alpha-alumina, hafnium–vacancy complex (Hf_Al–V_O), charge -3, atom: Al with 3 O at 1.93 to 2.35 Å and 1 Hf at 2.51 Å, 1.3 Å from the defect by PBEsol ΔSCF on r2SCAN geometries (remark: such values missed their lab check, which had only other elements) -> Al 2p binding energy shift with respect to the pristine bulk -3.60 eV
a-Al2O3-coated a-InGaZnO4, Al atom (bonded to 4 O at 1.78 to 1.86 Å and 1 Cl at 2.49 Å; bonded to the added Cl; at the interface) at an O vacancy with added 2 Cl (charge +2; 1.2 Å into the amorphous InGaZnO4 from the interface) in a stack by HSE06 ΔSCF (remark: atoms' shifts narrowly missed their lab check; one small model of the interface; includes a wider rearrangement of the stack; the frozen core made Al's shifts 12% off in test molecules) -> Al 2p CLS vs. mean BE inside defect-free a-Al2O3 0.86 eV